Calculated properties

| crystal | symmetry | system | functional | remark | work function Φ [eV] |
|---|---|---|---|---|---|
| RhGe4(10-10) slab | P3121 | 14.3 Å thin film | HSE06 | - | 4.48 |
| VCuAl | - | (001) film, about 8 Å thick, with Au for the outermost Cu | optB86b-vdW | - | 5.10 |
| CoSc2Mg(110) slab | P4/mmm | 4.4 Å thin film | HISS | doubtful | 3.42 |
| Mn3Cr2V4(10-11) slab | P-3m1 | 12.6 Å thin film | WC | - | 3.45 |
| Au6Cu7 | R-3m | (10-11) surface, 12.6 Å film | PBEsol | - | 4.83 |
| Y3FeAl3Sn2 | P-62m | (10-10) surface, 18.6 Å film | PBEsol | - | 3.52 |
| Cs2WBr6 | Fm-3m | (111) surface, 18.3 Å film | r²SCAN+D3(BJ)-ATM | - | 4.09 |
| PtB | - | (100) film, about 8 Å thick, with Pd for the outermost Pt | HSE06 | - | 4.56 |
| ZnMg2N2(100) slab | I4/mmm | 9.4 Å thin film | PBEsol | - | 3.64 |
| WNb2S4Se2 | - | 2D sheet | vdW-DF3-opt2 | doubtful | 6.16 |
| Mo10Ta(100) slab | C2/m | 5.6 Å thin film | HSE06 | - | 3.66 |
| W2NbS5Te | Cm | 2D sheet, 1-layer | rVV10 | doubtful | 5.31 |
| NiHfGe(110) slab | F-43m | 10.2 Å thin film | PBEsol | - | 4.16 |
| Au4Y2Mg3 | - | (10-10)-oriented slab, slab thickness of about 8 Å, indexed in the ordered cell, Au atoms nearest the surface replaced with Ag | HSE06 | - | 3.34 |
| RhPdBi4 | P4/mmm | (101) surface, 7.7 Å film | PBEsol | - | 4.22 |
| CaAs2 | P21/m | (010) surface, 9.4 Å film | PBEsol | - | 3.98 |
| InNiPdY(110) slab | F-43m | 4.6 Å thin film | HSEsol+SOC | - | 3.18 |
| CaNbRh2 | P4/mmm | (110) surface, 11.1 Å film | SCAN+rVV10 | - | 3.64 |
| Cu3Au-type Ni3Pt(111) slab | - | 8.3 Å thin film | LDA | - | 5.62 |
| AlAg2Sc2(110) slab | Cmmm | 12.6 Å thin film | PBEsol | - | 3.33 |
| ZnNiIrSr(11-20) slab | R3m | 8.4 Å thin film | HSE06 | - | 3.64 |
| CsF2(001) slab | I4/mmm | 17.8 Å thin film | PBEsol | - | 6.87 |
| YbZnSn | P63mc | (11-20) surface, 9.2 Å film | r2SCAN | - | 3.67 |
| Sc8Y(110) slab | I4/mmm | 20.7 Å thin film | MS1 | - | 2.82 |
| FeHfGe(100) slab | I4/mmm | 3.7 Å thin film | r2SCAN | doubtful | 4.35 |
| ZnAgSc4(110) slab | P4/mmm | 9.2 Å thin film | HSE06 | - | 3.14 |
| RhTi3(001) slab | Cmcm | 13.1 Å thin film | HSE06 | - | 4.28 |
| FeYGe2(11-20) slab | R-3m | 8.0 Å thin film | HSE06 | not the ground state; doubtful | 3.80 |
| AlZr3N(110) slab | Cmcm | 9.6 Å thin film | HSE06 | - | 3.21 |
| GaSrN(100) slab | P4/nmm | 13.2 Å thin film | HSE06 | - | 2.76 |
| Mo3Ti | - | (010)-oriented slab, film thickness ~9 Å, {110}-oriented with respect to the parent cubic axes, Nb in place of the outermost Ti | r2SCAN | - | 4.57 |
| Ni4Co2Zr | - | (101)-oriented slab, ~11 Å thick, indexed on the ordered crystal's axes | r2SCAN | - | 4.78 |